When BaPtAl$_{4}$ [Pmma] is calculated with r²SCAN, the reflectivity (450 nm) is 55 %, the reflectivity (550 nm) is 52 %, the reflectivity (633 nm) is 53 % and the reflectivity (650 nm) is 54 %.
When Li2In [Cmcm] is calculated with r²SCAN, the reflectivity (450 nm) is 47 %, the reflectivity (550 nm) is 44 %, the reflectivity (633 nm) is 50 % and the reflectivity (650 nm) is 50 %.
When Cu$_{4}$Au$_{3}$Al$_{2}$ [P$\bar{1}$] is calculated with r²SCAN, the reflectivity (450 nm) is 53 %, the reflectivity (550 nm) is 58 %, the reflectivity (633 nm) is 70 % and the reflectivity (650 nm) is 73 %.
When ScNbW$_{4}$ [F$\bar{4}$3m] is calculated with r²SCAN, the reflectivity (450 nm) is 60 %, the reflectivity (550 nm) is 61 %, the reflectivity (633 nm) is 58 % and the reflectivity (650 nm) is 59 %.